{"formula": "VCsN2", "sg": "Fd-3m, #227", "case": "-0.5% uniaxial strain along [110]", "xc": "DFT (r2SCAN)", "E_strain [meV atom⁻¹]": 0.219, "uniaxial stress (tension positive) [GPa]": -0.694}